Task: estimate the HSE result for Ca4SrBaP4 in C2/m.
Answer: E_form -1.3 eV atom⁻¹